| Crystal | Symmetry | System | Method | Remark | Result |
|---|---|---|---|---|---|
| the gas-phase dissociation ZrOCl⁺ → ZrCl⁺ + O | - | - | ωB97M-V//ωB97X-D3(BJ) | not checked against measurements | dissociation energy at 0 K 7.17 eV |
| hydrogen interstitial defect in a-In-Zn-O, In/Zn = 1/5 | - | 150-atom supercell, sample 2, E_F at the CBM, referenced to ½H2 | r2SCAN | a learned potential made the glass; not checked against measurements | formation energy at the most stable site (charge +1) -1.43 eV; formation energy at the most stable site (charge -1, counting only the hydride at -1) 1.33 eV |
| free-standing rutile (P42/mnm) TiO2(101) slab with 6 cation layers | - | 2×1 supercell, 1 H2O adsorbed on each surface per 50 Å² cell | r2SCAN on r2SCAN+rVV10 geometries | the same calculation in r2SCAN+rVV10 missed its lab check | surface energy (mean of both faces, relative to the crystal and free H2O at 0 K) 0.78 J/m²; energy change from the bare film (per H2O taken up, negative if favorable) -1.448 eV |
| H-terminated Si(100)-(2×1) (one H per dimer atom) | - | etch step (*Si)2(*SiH)Si(OCH3) + H2O(g) → (*Si)2Si(OCH3)(OH) + *SiH2 (H2O breaking the Si-Si dimer bond), 1.18 nm² surface cell | r2SCAN+rVV10 | this method missed its lab check on barriers | activation barrier (from the adsorbed state) 1.38 eV; transition-state energy (relative to the separated reactants) 1.02 eV; reverse barrier 2.07 eV |
| non-crystalline InGaZnO4 | - | O atom (neighbours Zn at 1.92 Å (which has 4 O), In at 2.08 Å (5 O), In at 2.08 Å (5 O); 3.91 Å from the defect) at an O vacancy (charge 0; the missing O was bonded to 2 In and 2 Zn; nearest metals In at 1.4 Å, Zn at 1.8 Å, In at 2.4 Å, Zn at 2.8 Å and In at 3.8 Å) | HSE06 ΔSCF on r2SCAN geometries | not checked against measurements; a learned potential made the glass | core-level O 1s binding-energy shift (relative to its element's mean in the defect-free film) -0.68 eV |
| P21/c monoclinic phase of ZrO2 with Al dopants at 6.25% of cation sites and charge-neutralizing O vacancies at 1.56% of sites | - | +2% biaxial strain relative to the polar phase's (001) plane, lowest-energy orientation for this phase, one Zr30Al2O63 SQS cell | LDA | not checked against measurements | mean static permittivity (at fixed strain) 18.8; static permittivity normal to the film (at fixed strain, with its long axis in the film's plane and its twofold axis in the film's plane) 21.2; mean optical permittivity 5.14; lowest principal static permittivity (at fixed strain) 16.1; middle principal static permittivity (at fixed strain) 19.1; highest principal static permittivity (at fixed strain) 21.3 |
| pristine W(110) | - | Zn atom (in C2H5Zn; bonded to C, and to 3 W of the surface) of reacted ZnEt2 (split into C2H5Zn (on W) and C2H5 (on W)), surface coverage 0.88 nm⁻² | r2SCAN+rVV10 | other products may be lower | bond length Zn-C 1.96 Å; shortest bond length Zn-W (to the surface) 2.71 Å; longest bond length Zn-W (to the surface) 2.80 Å; height above the adsorbate-free surface's top heavy atom 2.1 Å |
| single Ru adatom on the Cu_0.75Pb_0.25 top layer of Cu(100) | - | - | r2SCAN+rVV10 | the added element's arrangement is assumed | distance to the nearest Cu atom (at the easiest hop's saddle) 2.33 Å; height above the clean surface's outermost atom (at the easiest hop's saddle) 1.10 Å; Bader charge (at the easiest hop's saddle) -0.07 e; magnitude of its Hirshfeld spin moment (at the easiest hop's saddle) 2.19 μB |
| amorphous In-Ga-Zn oxide (In:Ga:Zn = 2:1:1) | - | Zn atom (bonded to 4 O; 2.56 Å from the defect) at interstitial H (charge -1; as a hydroxyl; nearest metals Zn at 2.5 Å, Zn at 2.6 Å, In at 2.6 Å, In at 2.8 Å and Ga at 2.8 Å) | r2SCAN | not checked against measurements; a learned potential made the glass; metals trap two of the electrons, and in HSE06 such forms are almost never as stable as charge +1; includes a lasting rearrangement of the glass; without the cell's charged background, about 0.2 eV higher per unit of positive charge; with the core hole its sign may differ | initial-state Zn 1s binding-energy shift (relative to its element's mean in the defect-free film) -0.33 eV; initial-state Zn 1s binding-energy shift (relative to the same atom without the defect) -0.59 eV |
| NH2-terminated α-cristobalite SiO2(101) (4.9 NH2/nm²) | - | RuO4 adsorbed, 1.63 nm² supercell | r2SCAN+rVV10 | not checked against measurements; the slab has a lower form; the surface is metastable, as it has a lower form | molecular adsorption energy (negative if bound) -0.50 eV |
| dissociation of Si(CH3)2(OC(CF3)(CHC(CF3)(O)))* into Si(CH3)(OC(CF3)(CHC(CF3)(O)))* and CH3* on Ir(111) | - | - | RPBE//rev-vdW-DF2 | not checked against measurements | reaction energy (each species adsorbed separately) -0.27 eV |
| gaseous MoCl3(OMe)⁺ | - | cation of: trichloro(methoxo)molybdenum | ωB97M-V//ωB97X-D3(BJ) | - | ground-state spin multiplicity 2 |
| isolated Ga⁰–Kr⁰ atom pair | - | lowest-energy state found, with respect to the isolated atoms | scalar-relativistic ωB97M-V | not checked against measurements | interaction energy (3.25 Å apart) -0.002 eV |
| clean (0001)-oriented α-Al2O3 surface | - | C atom (bonded to 3 F and C) of intact adsorbed CF3COOH, surface coverage 0.73 nm⁻² | r2SCAN ΔSCF on r2SCAN+rVV10 geometries | its lab check passed, but had no case like this; at best metastable, as a reacted form is lower; a bond of the surface opens; less sure, as electrons probably drifted into a level that the hole pulls down | core-level C 1s binding energy (from the vacuum level of the adsorbate-free surface, calibrated to one measured line) 297.51 eV |
| Cd3Y | Cmcm | at the r2SCAN equilibrium geometry, lattice constants ordered c < a < b | HSE06 + Boltzmann transport with a constant mean free path | not checked against measurements | transverse orbital magnetoresistance Δρ/ρ (averaged over three axes, with field times mean free path at 100 T nm) 2.1 %; transverse orbital magnetoresistance Δρ/ρ (averaged over three axes, with field times mean free path at 1000 T nm) 56 %; longitudinal orbital magnetoresistance Δρ/ρ (averaged over three axes, with field times mean free path at 100 T nm) 0.90 %; longitudinal orbital magnetoresistance Δρ/ρ (averaged over three axes, with field times mean free path at 1000 T nm) 16 % |
| isolated Na⁰–Mg⁰ atom pair | - | spin-polarized (unrestricted), lowest state found | scalar-relativistic r2SCAN | - | net number of unpaired spins (2.4 Å apart) 1; net number of unpaired spins (2.6 Å apart) 1; net number of unpaired spins (2.8 Å apart) 1; net number of unpaired spins (3 Å apart) 1 |
| one Cl2 molecule on free-standing monolayer h-BN with a ten-atom hole (two fused rings) whose 8 rim atoms each carry one H | - | the relaxed defect's two sides differ, and one is called the upper | RPBE-D3(0) on r2SCAN+rVV10 geometries | r2SCAN+rVV10 missed its lab check on the few such cases measured; bonds of the sheet break open; the molecule pulls one of the sheet's atoms from its place; HCl comes free of the sheet; one such state, which may not be the lowest | energy relative to the free gas (dissociated) -2.62 eV |
| the reaction BHN(CH3)2* → N(CH3)2* + BH* on Mo(110) | - | - | harmonic transition-state theory on RPBE//rev-vdW-DF2 | - | log10 of the forward rate constant in s⁻¹ (200 °C) -0.9; log10 of the forward rate constant in s⁻¹ (300 °C) 1.6; log10 of the forward rate constant in s⁻¹ (400 °C) 3.3; log10 of the backward rate constant in s⁻¹ (300 °C, per site at unit coverages) 5.9 |
| gaseous Ru(allyl)Br(CO)2 | - | name: (allyl)bromodicarbonylruthenium | ωB97M-V//ωB97X-D3(BJ) | - | change in the cation's energy on relaxing from the neutral's geometry -0.35 eV; change in the anion's energy on relaxing from the neutral's geometry -0.56 eV |
| NH2/NH-terminated amorphous Si3N4 (4.3 NH2/nm², 4.3 NH/nm²) | - | reaction N-H* + HfCp(NMe2)3 → N-Hf(C5H5)(NMe2)2* + HNMe2 (HfCp(NMe2)3 = (cyclopentadienyl)tris(dimethylamido)hafnium) at a full inhibitor layer of butanoic acid (bound by nPrCOOH + NH2* → C4H7O2* + NH3; 4.3 per nm²), 1.16 nm² slab cell, gas phase at 10 Pa | transition-state theory on r2SCAN+rVV10 | not checked against measurements; from a constrained structure, not a true saddle; its edge-sharing tetrahedra may be unusually reactive; one patch of a glass that a learned potential made; the final products' energy is unknown; the slab has a lower form; with estimated vibrations | log10 of the net rate per site in s⁻¹, ignoring competing reactions (150 °C) -59.9; log10 of the net rate per site in s⁻¹, ignoring competing reactions (250 °C) -49.3; log10 of the net rate per site in s⁻¹, ignoring competing reactions (350 °C) -42.0 |
| isolated neutral Os–Os diatomic system | - | lowest-energy state found, with respect to the isolated atoms | scalar-relativistic Hartree-Fock | not checked against measurements | interaction energy (1 Å apart) 294.4 eV |
| monoclinic ZrO2 | P21/c | oxygen-site fluorine paired with hydrogen in an interstitial position (F_O–H_i), charge 0, at a 3-fold site of O, C1 symmetry, local vibrational mode: the highest of 3 | r2SCAN | - | share of the mode's kinetic energy (on the defect's H) 0.97 |
| non-crystalline Ga2O3 | - | O atom (neighbours Ga at 1.85 Å (which has 4 O), Ga at 1.85 Å (4 O), Ga at 2.05 Å (4 O); 2.84 Å from the defect) at an O vacancy (charge +1; the missing O was bonded to 3 Ga; nearest metals Ga at 1.8 Å, Ga at 1.9 Å, Ga at 2.6 Å, Ga at 3.1 Å and Ga at 3.5 Å) | HSE06 on r2SCAN geometries | a learned potential made the glass; this form is never the stable one in HSE06 | net s spin on the atom (in its PAW sphere) 0.010 electrons; net p spin on the atom (in its PAW sphere) 0.049 electrons |
| pre-reaction complex for the gas-phase abstraction reaction TiBr4 + H → TiBr3 + HBr | - | doublet spin state | PBE0-D3(BJ)//ωB97X-D3(BJ) | not checked against measurements | enthalpy at 298 K relative to the separated reactants -1.7 kJ/mol |